| compound | symmetry | method | average volume per atom [Å³/atom] |
|---|---|---|---|
| Os7Re | P-6m2 | PET-OMAD-S (machine-learned potential) | 13.9 |
| LiBC4N4 (lithium tetracyanoborate) | P-43m | B3LYP | 16.8 |